Calculated properties

RPBE ΔSCF on r2SCAN+rVV10 geometries predicts that a C atom (bonded to H and 2 C, and to Mo of the surface; C-C 1.43 to 1.45 Å, C-surface Mo 2.20 Å; one of 2 alike) of intact adsorbed SiPh(OMe)3 on bare Mo(110) (coverage 0.65 per nm²) (remark: not checked against measurements) has a core-level C 1s binding-energy shift (relative to C bonded to H and 2 C in gaseous SiPh(OMe)3, C-C 1.39 Å, the lower in binding energy of 2 such, after adding the adsorbate-free surface's work function) of -1.61 eV.

harmonic transition-state theory on r2SCAN+rVV10//rev-vdW-DF2 predicts that the reaction CH2C(O)CHCHCHCH* → CH2C(O)CHCHCHC* + H* on Pt(111) (remark: the same calculation in rev-vdW-DF2 missed its lab check on barriers) has a log10 kf(200 °C) in s⁻¹ of 7.7, a log10 kf(300 °C) in s⁻¹ of 8.7, a log10 kf(400 °C) in s⁻¹ of 9.5 and a log10(k_rev/s⁻¹) at 300 °C, per site at unit coverages of 6.3.

r2SCAN meta-GGA gives the point defect Ca_Si in WSi2 (space group I4/mmm) (remark: not checked against measurements; may not be converged with the cell's size) a dissolution energy of Ca with elemental bulk Ca and Si as reference states of 3.89 eV.

r2SCAN+rVV10 gives the reaction O-AlMe(OiPr)* + NH3 → O-AlMe(NH2)* + iPrOH (co-reactant's ligand exchange; following O-H* + AlMe2(OiPr) → O-AlMe(OiPr)* + CH4; the grafted Al is bonded to one O and one OH of the surface) on α-cristobalite SiO2(101) with a single-silanol density of 4.9 nm⁻² (1.63 nm² cell) (remark: not checked against measurements; includes a rearrangement of the surface) an E(pre-reaction complex) − E(surface) − E(gas-phase reactant) of -0.83 eV.

DD-r2SCAN predicts that S on O's site next to interstitial Cu in monoclinic HfO2 (space group P21/c) (in its lowest form at each charge) (remark: not checked against measurements) has a relaxation volume (charge state +2, electron reservoir at the VBM) of 10.4 Å3 and a relaxation volume at charge +2, Fermi level at the bottom of the conduction band of 12.9 Å3.

DD-RSH-CAM gives the point defect K_Cd in ordered Mg0.75Cd0.25Te (space group P-43m) (an ordered alloy) (remark: spin-orbit coupling matters here, and is left out; not converged with the cell's size; a lower state may be missing; this method missed its lab check) a (0/-) thermodynamic transition level above the valence band edge of 0.82 eV and a (0/-) thermodynamic transition level below the conduction band edge of 2.54 eV.

r2SCAN meta-GGA predicts that the Mn_Ga-P_N complex in GaN (in its lowest form at each charge) (remark: not checked against measurements) has a relaxation volume (charge state +2, electron reservoir at the VBM) of 12.9 Å3, a relaxation volume at charge +2, Fermi level at the bottom of the conduction band of 24.3 Å3, a dE_f/dε_∥ ((001) biaxial strain, tension positive, charge state +2, EF = E_VBM) of -315 meV/% and a dE^f/dε under [100] uniaxial tension, charge state +2, EF = EV of -106 meV/%.

r2SCAN+rVV10//rev-vdW-DF2 gives CH2CHCHCH2-precovered Ru(0001) (2.0 CH2CHCHCH2 per nm²) with adsorbed H2O (1.02 nm² cell) (remark: the same calculation in rev-vdW-DF2 missed its lab check on clean surfaces) a binding energy to the surface (negative if bound) of -0.54 eV and a ΔE_ads relative to the clean surface (positive = weaker adsorption) of 0.20 eV.

HSE06 ΔSCF on r2SCAN geometries gives the Li_Ga-Sn_Ga complex in β-Ga2O3 (charge -1, on the Ga site with 6 O at 1.94 to 2.07 Å, atom: Sn with 6 O at 1.97 to 2.15 Å, part of the defect) (remark: such values missed their lab check, which had only other elements) a Sn 3d core-level binding energy shift relative to substitutional Sn on the Ga site in charge state +1 of -0.96 eV.

HSE06 + one-dimensional multiphonon theory predicts that the Zn_Al-H_i complex in alpha-Al2O3 (net spin 1 μB at charge -1 and 0 μB at charge -2) (remark: one charge is never the lowest (negative U); the pair isn't bound at some charges; such values missed their lab check badly, and real capture can be far faster) has an electron capture cross section by direct multiphonon emission at room temperature for the defect in charge state -1 of 1.1e-16 cm², an electron capture cross section by direct multiphonon emission at 150 K for the defect in charge state -1 of 2.2e-17 cm², an electron capture cross section by direct multiphonon emission at 450 K for the defect in charge state -1 of 2.8e-16 cm², a Cn (300 K, direct multiphonon capture, defect charge q = -1 before capture) of 2.2e-09 cm³/s and a local Arrhenius activation energy of the electron-capture cross-section σn at about 300 K, trap charge -1 before capture of 0.06 eV.

rev-vdW-DF2 gives the reaction Ti(CH3)(Cp)* → Ti(Cp)* + CH3* on Si/Ti-terminated Ti5Si3(0001) (remark: this method missed its lab check; the program warned about an electronic state) a forward activation barrier from the adsorbed reactant of 0.61 eV.

LDA on r2SCAN+rVV10 geometries predicts that a substrate-free ZrO2 film 5 cation layers thick, cut parallel to the (111) plane of the cubic Fm-3m crystal (with 2 × (O replaced by 2 F) on each face per 45 Å² cell) (remark: not checked against measurements; the film left that phase as it relaxed, and what it became depends on the search; the bare film was held to its symmetry) has a formation energy of the F-substituted slab from the clean slab and HF with loss of H2O, per O replaced by 2 F (negative if favourable) of -2.212 eV.

RPBE//rev-vdW-DF2 gives HCOOH(ads) → COOH(ads) + H(ads) on Rh(111) with 1.3 nm⁻² of preadsorbed hexafluoroacetylacetonate (1.57 nm² cell, hfac: hexafluoroacetylacetonate) (remark: the clean surface's value is doubtful; the clean surface's cell may differ in width) a ΔEa,app (covered − clean), with gas-phase reference states of -0.01 eV.

LDA on r2SCAN+rVV10 geometries predicts that a free-standing (210) slab of antipolar orthorhombic (Pbca) Hf0.5Zr0.5O2 with 8 cation layers (indexed on a 10.0 × 5.2 × 5.1 Å cell, Hf and Zr in alternate planes, with 6 H2O taken up on each face per 73 Å² cell) (remark: not checked against measurements; sensitive to the arrangement of H) has a magnitude of the vacuum-level step across the film of 0.14 eV.

r2SCAN with a full core hole gives an O atom (neighbours Zn at 1.94 Å (which has 4 O), Ga at 2.01 Å (5 O), Zn at 2.12 Å (4 O), In at 2.33 Å (6 O); 3.14 Å from the defect) at an O vacancy (charge +2; the missing O was bonded to 2 Ga and 2 Zn; nearest metals Ga at 1.9 Å, Zn at 2.4 Å, Ga at 2.4 Å, Zn at 2.5 Å and Zn at 3.6 Å) in amorphous In-Ga-Zn oxide (In:Ga:Zn = 2:1:3) (1 eV broadening, energy scale calibrated to ZnO's measured peak) (remark: not checked against measurements; a learned potential made the glass; includes a lasting rearrangement of the glass) an O K-edge σ_abs at peak 1 of 3 of 1.34 Mb, an absolute height of the 2nd of 3 peaks in the oxygen K-edge absorption spectrum of 0.73 Mb and a maximum cross-section of the 3rd of 3 peaks in the O K-edge absorption spectrum of 0.43 Mb.

PBEsol on rescaled r2SCAN geometries gives a freestanding 1.5-nm-diameter nanowire oriented along the [100] direction of Al3Os2 (space group I4/mmm) (40 atoms per repeat, as Al24Os16) (remark: functionals differ widely on its moments; its moments gain little, and may vanish with more k-points) a highest atom-resolved magnetic moment of 0.00 μB.

r2SCAN + harmonic transition-state theory predicts that a single N atom inserted into amorphous Ti37Al27C36 (mean over cells, no tunneling) (remark: not checked against measurements; the glass itself settled at a site, which makes this unsure; a cell of the glass isn't fully settled; the settled glass's own saddles weren't calculated, which makes the barrier unsure; a most stable site has a host atom moved to another place, and a lower one may have been missed; for H in metallic glasses such barriers are mostly above the measured ones; a learned potential made the glass; may be off by several orders of magnitude) has a log10 diffusivity (m²/s, 25 °C) of -37.2, a log10 diffusivity (m²/s, 100 °C) of -31.0 and a log10 diffusivity (m²/s, 400 °C) of -20.1.

LAK ΔSCF on r2SCAN geometries gives a Ga atom (neighbours O at 1.87, 1.88, 1.92, 1.97 and 2.06 Å; nearest metal Ga at 2.87 Å; 2.35 Å from the defect) at interstitial H (charge +1; as a hydroxyl; nearest metals Ga at 2.3 Å, Ga at 2.4 Å, In at 2.8 Å, Ga at 3.0 Å and Ga at 3.0 Å) in indium gallium oxide (amorphous, 1 In per 2 Ga) (remark: not checked against measurements; a learned potential made the glass; without the cell's charged background, about 0.2 eV higher per unit of positive charge) a Ga 2p core-level shift (CLS) from the mean Ga binding energy in the pristine film of 0.34 eV.

r2SCAN meta-GGA gives (111) cleavage through a layer of substitutional Bi on Ir sites in Ir (space group Fm-3m) (3.91 Bi per nm² or 1 per 4 primitive cells of the plane, neutral cell, cut between atomic planes 2.22 Å apart) (remark: this method missed its lab check) an E_seg per Bi atom (bulk → relaxed cleavage surface, negative values weaken cohesion) of -3.62 eV and a change in relaxed work of separation ΔW_sep/W_sep,0 relative to the pure crystal of -45.0 %.

ωB97M-V/C-PCM//B3LYP-D4 predicts that SiF3(N(CH3)2) + H2O → CH3(NHCH3) + SiF3(OH) (in water) (undissociated molecules at 1 mol/L in pure water, no explicit solvent) (remark: checked against only a few measurements) has a reaction Gibbs energy ΔrG at 25 °C of -43.1 kJ/mol.

r2SCAN meta-GGA predicts that a Zn atom (bonded to 4 O; to 5 O without the defect; 1.98 Å from the defect) at an O vacancy (charge +2; the missing O was bonded to 1 Ga and 3 Zn; nearest metals Ga at 1.8 Å, Zn at 2.0 Å, Zn at 2.3 Å, Zn at 2.5 Å and Ga at 2.9 Å) in amorphous 1:1:4 indium-gallium-zinc oxide (remark: such values missed their lab check; a learned potential made the glass) has a C_Q (e²qQ/h) of ⁶⁷Zn of -28.6 MHz and an asymmetry parameter η of the electric field gradient tensor of 0.32.

ωB97M-V//r2SCAN+rVV10 predicts that the etch step *ZnF + HF(g) → *ZnF-F + H (on 1 S) (HF splitting its H-F bond; once the site has reacted with 1 HF) on bare ZnS(110) (zinc-blende phase) (1.22 nm² cell) (remark: not checked against measurements) has an E_ads of the reactant prior to reaction (more negative = stronger binding) of -1.20 eV and a reaction energy with the separated reactants as the zero of energy of -0.31 eV.

TASK gives an O vacancy near the interface of monoclinic HfO2(001) on amorphous SiO2 (0.6 Å into the amorphous SiO2 from interface 1) (remark: one site in one model; the same calculation in HSE06 missed its lab check) an E(+2/0) − Ev, m-HfO2 of 3.74 eV and an E(0/-1) − Ev, m-HfO2 of 4.99 eV.

PBEsol ΔSCF on r2SCAN+rVV10 geometries predicts that a C atom (in C12H29N3Ta; bonded to 2 H, N and C; 4.0 Å above the adsorbate-free surface's top heavy atom) of the adsorbed product of the step O-H* + Ta(NtBu)(NEt2)3 → O-Ta(NtBu)(NEt2)2* + HNEt2 on hydroxylated hexagonal La2O3(0001), with 10.0 OH per nm² (coverage 0.83 per nm²) (remark: not checked against measurements; one of several forms of this termination; the surface is metastable, as it has a lower form; the product may have lower forms; a little less sure, as it converged slowly) has a core-level C 1s binding-energy shift (relative to C bonded to 2 H, N and C in gaseous Ta(NtBu)(NEt2)3, a mean over 6 such atoms) of -1.74 eV.